Calculated properties

1. ZrSiO4 [I41/amd], Pb on Si's site: r²SCAN (remark: this charge state isn't settled) distance from the Pb atom to its nearest neighbour, O (charge +4) 1.98 Å, displacement of the Pb atom from the lattice site (charge +4) 1.55 Å, distance from the Pb atom to its nearest neighbour, O (charge +3) 1.94 Å, displacement of the Pb atom from the lattice site (charge +3) 1.34 Å, distance from the Pb atom to its nearest neighbour, O (charge 0) 1.91 Å, displacement of the Pb atom from the lattice site (charge 0) 0.43 Å